First-principles data

crystal, space group, method, remark, mixing energy relative to GeS and GeSe in the R3m structure [meV atom⁻¹]
ordered GeSe₀.₅S₀.₅, Pm, LDA, doubtful: it includes the strain energy of another functional's geometry, 7.055